Calculated properties

Formula	Case	Functional	Remark	Arrhenius Ea for molecular desorption at 250 °C [eV]	log10 of the molecular desorption rate constant in s⁻¹ at 150 °C	log10 of the molecular desorption rate constant in s⁻¹ at 250 °C	log10 of the molecular desorption rate constant in s⁻¹ at 350 °C
a-SiO2 slab with 4.1 surface OH per nm²	tetrakis(dimethylamido)hafnium adsorbed on a full inhibitor layer of butyl(dimethylamino)dimethylsilane (bound by SiMe2(nBu)(NMe2) + H* → SiC6H15* + C2H7N; 2.1 per nm²), less one molecule per cell,, 1.45 nm² cell	transition-state theory on optB88-vdW//r2SCAN+rVV10	not checked against measurements; one patch of a glass that a learned potential made; the slab has a lower form; with estimated vibrations	1.33	3.2	6.3	8.3